Simulation summary

NaSrSb (P6₃/mmc, hexagonal) by AM05 -> formation enthalpy -0.74 eV/atom
Ba₂SrIn₃Sn₃H₃ (R3, rhombohedral) by HSE06 -> lowest photon energy hν with α ≥ 10 μm⁻¹ 1.701 eV, optical reflectivity at a wavelength of 589 nm 44.20 %, real part of the complex refractive index at 589 nm 4.705, optical extinction coefficient at a wavelength of 589 nm 1.087, real part of the complex refractive index at 193 nm 0.796, optical extinction coefficient at a wavelength of 193 nm 1.813